First-principles data

According to r2SCAN+rVV10, RbKPb₂Bi₂ (Imm2) has a width of the hyperbolic frequency range of 0.40 eV and a mean imaginary part of the interband dielectric function from 800 to 2500 nm of 35.
According to r²SCAN, Sr2CaNbO6 (P21/c) has a net spin moment of 0.10 μB/atom.
At the r2SCAN+rVV10 level, KNI (P2₁/c) shows an electric field gradient V_zz at K of 0.70 ×10²¹ V/m², a η_Q(K) of 0.15, an absolute value of eQV_zz/h at the potassium nucleus of 1.03 MHz, a K NQR frequency ν_NQR (highest line) of 0.516 MHz, an electric field gradient V_zz at N of -11.1 ×10²¹ V/m² and a η_Q(N) of 0.00.
At the r2SCAN+U+rVV10 level, RbYNiCl₆ (P312) shows a computed electronic band gap of 3.61 eV.